DFT results

Q: What does r2SCAN meta-GGA give for In<sub>3</sub>B<sub>2</sub>As<sub>2</sub>Sb<sub>3</sub> [R3m, No. 160]?
A: The density of states within about 0.2 eV of the Fermi energy is 0.195 states/eV per atom.

Task: estimate the r2SCAN meta-GGA result for AlPtNiTi [F-43m, No. 216].
Answer: density of states within about 0.2 eV of the Fermi energy 0.785 states/eV per atom and average band velocity magnitude at E<sub>F</sub> 3.107 10⁵ m/s

Task: estimate the WC result for ZrAgPb [I4/mmm].
Answer: density of states within about 0.2 eV of the Fermi energy 0.365 states/eV per atom

Q: What does DFT (PBEsol) give for PdHf<sub>2</sub>Si<sub>2</sub> [C2/m, No. 12]?
A: The density of states within about 0.2 eV of the Fermi energy is 0.401 states/eV per atom, the polycrystalline shear modulus in the Voigt-Reuss-Hill approximation is 85.71 GPa, the Hill-averaged Young's modulus is 220.8 GPa, the polycrystalline Poisson's ratio ν (Hill average) is 0.288, the longitudinal wave velocity of the polycrystalline aggregate is 5.215 km/s and the transverse elastic wave velocity in the polycrystal is 2.846 km/s.

Task: estimate the r2SCAN meta-GGA result for Sn<sub>4</sub>SiC<sub>3</sub> [P-6m2, No. 187] (remark: doubtful).
Answer: density of states within about 0.2 eV of the Fermi energy 0.335 states/eV per atom

Q: What does DFT-LDA give for Zr2CoNi [Amm2]?
A: The density of states within about 0.2 eV of the Fermi energy is 0.844 states/eV per atom and the average band velocity magnitude at E<sub>F</sub> is 3.037 10⁵ m/s.

Q: What does DFT (PBEsol) give for SrIr2O6 [P-31m] (+0.75% uniaxial strain along [0001])?
A: The density of states within about 0.2 eV of the Fermi energy is 0.814 states/eV per atom, the DOS spin polarization near E<sub>F</sub> is 15.36 % and the largest single-site spin moment (m<sub>max</sub>) is 0.386 μ_B.

Task: estimate the OFR2 result for RhCoNi2Al4 [Amm2].
Answer: density of states within about 0.2 eV of the Fermi energy 0.449 states/eV per atom, DOS spin polarization near E<sub>F</sub> 0.88 % and largest single-site spin moment (m<sub>max</sub>) 0.642 μ_B

Task: estimate the DFT (PBEsol) result for MgSn4Se5 [R-3m].
Answer: density of states within about 0.2 eV of the Fermi energy 0.038 states/eV per atom

Task: estimate the DFT (PBEsol) result for AlCu<sub>5</sub>Co<sub>2</sub> [R-3m, No. 166] (ε_[0001] = -1.5%, uniaxial).
Answer: density of states within about 0.2 eV of the Fermi energy 0.639 states/eV per atom, DOS spin polarization near E<sub>F</sub> -45.15 %, largest single-site spin moment (m<sub>max</sub>) 1.556 μ_B, strain energy 2.216 meV atom⁻¹ and σ<sub>uniaxial</sub> (tensile > 0) -4.020 GPa

Q: What does DFT (PBEsol) give for RuAg [R-3m, No. 166]?
A: The density of states within about 0.2 eV of the Fermi energy is 1.297 states/eV per atom, the average band velocity magnitude at E<sub>F</sub> is 3.725 10⁵ m/s and the total-energy difference E − E_P4/mmm is -104.9 meV atom⁻¹.

Task: estimate the WC result for SnIn<sub>2</sub>MgN<sub>4</sub> [Pmm2, No. 25].
Answer: density of states within about 0.2 eV of the Fermi energy 0.050 states/eV per atom

Q: What does DFT (PBEsol) give for full-Heusler GaCo<sub>2</sub>Fe (at 4.5 gigapascals)?
A: The density of states within about 0.2 eV of the Fermi energy is 0.289 states/eV per atom, the average band velocity magnitude at E<sub>F</sub> is 5.874 10⁵ m/s, the DOS spin polarization near E<sub>F</sub> is 50.76 % and the largest single-site spin moment (m<sub>max</sub>) is 2.701 μ_B.

Q: What does SOGGA give for B19 TiPd [Pmma]?
A: The density of states within about 0.2 eV of the Fermi energy is 1.176 states/eV per atom and the average band velocity magnitude at E<sub>F</sub> is 2.980 10⁵ m/s.

Task: estimate the OFR2 result for MnCu4Hg5 [P4/mmm] (+2.4% biaxial strain in the (001) plane, other dimensions held).
Answer: density of states within about 0.2 eV of the Fermi energy 0.331 states/eV per atom, DOS spin polarization near E<sub>F</sub> -14.27 % and largest single-site spin moment (m<sub>max</sub>) 4.061 μ_B

Task: estimate the DFT (PBEsol) result for V<sub>6</sub>CSe<sub>2</sub> [C2/m, No. 12].
Answer: density of states within about 0.2 eV of the Fermi energy 0.821 states/eV per atom

Task: estimate the DFT (PBEsol) result for AlB<sub>2</sub> [P6/mmm, No. 191] (constrained to the MgB<sub>2</sub> lattice).
Answer: density of states within about 0.2 eV of the Fermi energy 0.145 states/eV per atom

Task: estimate the MS-PBEl result for PtMn<sub>2</sub>Cr [Fm-3m, No. 225] (constrained to the CrMn<sub>2</sub>Co lattice) (remark: doubtful).
Answer: density of states within about 0.2 eV of the Fermi energy 0.536 states/eV per atom, average band velocity magnitude at E<sub>F</sub> 3.300 10⁵ m/s, DOS spin polarization near E<sub>F</sub> 63.03 % and largest single-site spin moment (m<sub>max</sub>) 3.540 μ_B

Task: estimate the MS1 result for Bi<sub>2</sub>PbAgTe<sub>4</sub> [P2/m, No. 10] (at 2 gigapascals) (remark: doubtful).
Answer: density of states within about 0.2 eV of the Fermi energy 0.431 states/eV per atom

Q: What does mBEEF give for GaNiSe<sub>2</sub> [P-4m2, No. 115]?
A: The density of states within about 0.2 eV of the Fermi energy is 0.676 states/eV per atom and the average band velocity magnitude at E<sub>F</sub> is 2.861 10⁵ m/s.

Task: estimate the HSE06 hybrid DFT result for BiNb<sub>2</sub>O<sub>6</sub> [C2/m, No. 12].
Answer: density of states within about 0.2 eV of the Fermi energy 0.296 states/eV per atom

Q: What does DFT (PBEsol) give for Pt<sub>6</sub>NiFe [I4/mmm, No. 139]?
A: The density of states within about 0.2 eV of the Fermi energy is 1.002 states/eV per atom, the DOS spin polarization near E<sub>F</sub> is -11.26 % and the largest single-site spin moment (m<sub>max</sub>) is 3.102 μ_B.

Task: estimate the r2SCAN meta-GGA result for Ti<sub>2</sub>Hf<sub>4</sub>SiGe<sub>3</sub> [Amm2, No. 38].
Answer: density of states within about 0.2 eV of the Fermi energy 0.724 states/eV per atom

Q: What does vdW-DF-cx give for W3Si2 [P4/mbm] (-1% biaxial strain in the (001) plane) (remark: doubtful)?
A: The density of states within about 0.2 eV of the Fermi energy is 0.492 states/eV per atom.